Calculations on Mo2SeTe3 (P-3m1) (P-3m1 atomic arrangement with 5% mixed pairs) with PET-MAD-S 1.6 (machine-learned potential) (remark: doubtful: it includes the strain energy of another functional's geometry) yield an energy difference ΔE with respect to the P-3m1 arrangement having 20% dissimilar-atom pairs of 1.997 meV atom⁻¹.